Calculated properties

* francium potassium hydride (Fr2KH3) (I4/mmm): PET-MAD-S 1.6 (machine-learned potential) (remark: without LO-TO splitting) maximum zone-center phonon frequency (no LO-TO splitting) 617 cm⁻¹